Simulation summary

HISS run on H_i defect in amorphous Sn-Zn oxide, cation ratio Sn:Zn = 1:1, 155-atom sample no. 1, Fermi level at the conduction band minimum, against ½H2 (remark: a learned potential made the glass; not checked against measurements; includes a lasting rearrangement of the glass) finished: ΔEf of OH adjacent to two trapped electrons at its lowest-energy site (q = -1) = -0.53 eV
HISS run on interstitial H in loosely packed, low-density amorphous InGaZnO4 (4.75 g/cm³), 168-atom sample no. 7, Fermi level at the conduction band minimum, against ½H2 (remark: a learned potential made the glass; not checked against measurements; includes a lasting rearrangement of the glass) finished: ΔEf of OH adjacent to two trapped electrons at its lowest-energy site (q = -1) = -1.19 eV